First-principles data

Compound & Space group & System & Functional & Remark & ΔE$_{sub}$ [eV] \\
\hline
Cr1 Mo7 N8 & P3m1 & In at the Mo position (In$_\text{Mo}$) (site 3 of 3), 1 in 14 & DFT (LDA) & doubtful: it includes the strain energy of another functional's geometry & 4.74 \\
Cr1 In1 Pt6 & P4/mmm & Cu at the Cr position (Cu$_\text{Cr}$), 1 in 4 & DFT (r2SCAN) & - & 0.89 \\
Al1 As1 Ga1 N1 & P222$_1$ & Sb at the As position (Sb$_\text{As}$), 1 in 8 & PET-MAD-S 1.6 (machine-learned potential) & - & 1.61 \\
Ir1 O4 Y1 & P2$_1$/c & S at the O position (S$_\text{O}$) (site 1 of 4), 1 in 32 & MACE-MPA-0 (machine-learned potential) & - & 2.95 \\
defect chalcopyrite HgAl$_2$S$_4$ & - & Si at the Al position (Si$_\text{Al}$) (site 1 of 2), 1 in 10 & SevenNet-0 (machine-learned potential) & - & 1.21 \\
Pd2AuAl & P4/mmm & Cu substituting for Pd, 1 in 16 & r²SCAN+SOC & doubtful: it includes the strain energy of another functional's geometry & 0.92 \\
Cd2 Mg1 S3 & Immm & Se at the S position (Se$_\text{S}$) (site 2 of 2), 1 in 15 & r²SCAN+D3(BJ) & - & 0.43 \\
Al1 Ni7 & Fm-3m & Cd at the Al position (Cd$_\text{Al}$), 1 in 4 & DFT (r2SCAN) & - & 2.45 \\